Computed values

gas-phase protolysis Ti(CH3)2Cp2 + HI → Ti(CH3)2CpI + CpH / ωB97X-D3(BJ) / r_Ti–I (new bond in product 1) 2.58 Å / Mayer bond order of the first product's new titanium–iodine bond 1.10 / Hirshfeld charge q(Ti) in the first product 0.36 e / new H–C bond length in the second product 1.11 Å / Mayer bond order (MBO) of the newly formed H–C bond in the second product 0.92
the transition state of the gas-phase protolysis TiI4 + HBr → TiBrI3 + HI, singlet path / ωB97X-D3(BJ) / length of the Ti-I bond being cleaved 2.80 Å / breaking-bond Ti-I MBO 0.70 / length of the H-Br bond being cleaved 1.74 Å / breaking-bond H-Br MBO 0.39 / length of the developing titanium–bromine bond 2.57 Å / BO_Mayer(Ti–Br) of the forming bond 0.72